Simulation summary

[DFT-r2SCAN] Al₂GaSc₂ in P4/mbm, tetragonal: absorption of a small sphere in water (400 to 700 nm) = 14 μm²/μm³, absorption of a small sphere in water (700 to 1350 nm) = 5.0 μm²/μm³
[r²SCAN+U] BrCl₅Pu₂ in Pm, monoclinic: other spins edge below the valence band top = 0.99 eV, other spins edge above the conduction band bottom = 1.68 eV